DFT results

Niobium on the tin site neighboring zinc on the tin site in rutile tin dioxide (charge -1, atom: Nb with 6 O at 1.87 to 2.11 Å, part of the defect) was studied in PBEsol ΔSCF on r2SCAN geometries (remark: such values missed their lab check, which had only other elements; less sure, as charge may have moved towards the hole), where its core-level Nb 3d binding-energy shift (relative to Nb on Sn's site at charge +1) equals -1.13 eV.